Simulation summary

When As2Ca (C2/m) is calculated with rSCAN (remark: doubtful: it includes the strain energy of another functional's geometry), the energy relative to the P21/m phase is 108.5 meV/atom.
When CaS2Sn (P4/nmm) (started as Pmn21) is calculated with DFT (r2SCAN), the energy relative to the P21/m phase is 0.00 meV/atom.